| compound | symmetry | case | method | heat of solution of beryllium on the boron sublattice [eV] | solution energy of Be on the B site at saturation [eV] | volume change per Be atom substituting for B [Å3] |
|---|---|---|---|---|---|---|
| Ti3B4 | Immm | dilute Be solute | r2SCAN meta-GGA | 0.15 | 0.43 | 3.5 |